Computed values

Crystal  Symmetry  Case  Functional  Result
ZrC  -  (001) film, about 9 Å thick, with Ta for the outermost Zr  PBE  mean NN distance 2.194 Å; thickness excluding van der Waals radii 6.932 Å; shortest interatomic distance between a substituted site and the remainder of the film 2.043 Å
α-Ti  P63/mmc  (0001) surface, 4.6 Å film  PBEsol  mean NN distance 2.629 Å; slab thickness between the outermost nuclei 2.028 Å; shortest interatomic distance 2.629 Å
BN  Fmm2  two-dimensional crystal, layer count 4  rev-vdW-DF2  mean NN distance 1.449 Å; thickness excluding van der Waals radii 9.914 Å; average interlayer spacing 3.304 Å
NbVN2  P-6m2  (11-20) surface, 7.2 Å film  PBEsol  mean NN distance 1.999 Å; slab thickness between the outermost nuclei 5.710 Å; shortest interatomic distance 1.884 Å